Computed values

strained cells' levels (r2SCAN, without spin-orbit coupling) run on Ag2MoO4 [Fd-3m], temperature: 900, bands: hse06, carriers: electrons, doping: 19 finished: electrons' deformation potential = 4.6 eV
strained cells' levels (r2SCAN, without spin-orbit coupling) run on Ba2AuP [I4_1/amd, no. 141] finished: electrons' deformation potential = 1.5 eV
strained cells' levels (r2SCAN, without spin-orbit coupling) run on gallium antimonide-I, temperature: 600, bands: hse06, carriers: electrons, doping: 19 finished: electrons' deformation potential = 8.8 eV
strained cells' levels (r2SCAN, without spin-orbit coupling) run on pyrite-type ZnSe2 [Pa-3], temperature: 900, bands: hse06, carriers: electrons, doping: 19 finished: electrons' deformation potential = 2.5 eV
strained cells' levels (r2SCAN, without spin-orbit coupling) run on TlSe-type thallium indium disulfide, temperature: 600, bands: hse06, carriers: electrons, doping: 19 finished: electrons' deformation potential = 4.3 eV
strained cells' levels (r2SCAN, without spin-orbit coupling) run on CdAsP [P41212], temperature: 600, bands: hse06, carriers: electrons, doping: 19 finished: electrons' deformation potential = 2.3 eV
strained cells' levels (r2SCAN, without spin-orbit coupling) run on magnesium telluride [Fm-3m, no. 225], temperature: 600, bands: hse06, carriers: electrons, doping: 19 finished: electrons' deformation potential = 2.4 eV
strained cells' levels (r2SCAN, without spin-orbit coupling) run on BiInGe2Te6 [R3], temperature: 900, bands: hse06, carriers: electrons, doping: 19 finished: electrons' deformation potential = 0.9 eV